| crystal | symmetry | case | theory | result |
|---|---|---|---|---|
| ZnHgSeTe(11-20) slab | #160 | 4.4 Å thick film | PBE | mean distance to the nearest neighbour 2.533 Å; distance between the film's outermost nuclei 3.082 Å; shortest distance between two atoms 2.404 Å |
| ZrHfSe2Te2 | #164 | In substituting for Hf, substitution level 1/4 | vdW-DF | density of states within about 0.4 eV of the Fermi level 0.263 states/eV per atom |
| Heusler InCu2La | - | Pd substituting for Cu, substitution level 1/16 | PBEsol | density of states within about 0.4 eV of the Fermi level 0.462 states/eV per atom |
| zincblende TiC(1 1 0) slab | - | 6.7 Å thick film | PBE | ionization potential 3.73 eV |